Computed values

With harmonic transition-state theory on optB88-vdW//rev-vdW-DF2, we obtain for the Ni(CH2CHCH)_ads → Ni_ads + CH2CHCH_ads step on the Al/Ni-terminated NiAl(110) surface (remark: the same calculation in rev-vdW-DF2 missed its lab check on barriers) a log10 of the forward rate constant in s⁻¹ (200 °C) of 4.2, a log10 of the forward rate constant in s⁻¹ (300 °C) of 5.7, a log10 of the forward rate constant in s⁻¹ (400 °C) of 6.8 and a log10 of the backward rate constant in s⁻¹ (300 °C, per site at unit coverages) of 10.1.